Computed values

Task: estimate the HISS result for 2 H at a regular Si–Si bond near the interface of SiO2 on Si0.75Ge0.25(001) held at the Si lattice constant by strain (z = 1.6 Å into Si0.75Ge0.25, with z = 0 at interface 1) (remark: one site in one model; one charge is only metastable; the defect moves or rebonds away from this site; includes a wider rearrangement of the stack; its depth differs with its charge; the same calculation in HSE06 missed its lab check).
Answer: defect transition level (+1/0) above E_V of Si0.75Ge0.25 -0.54 eV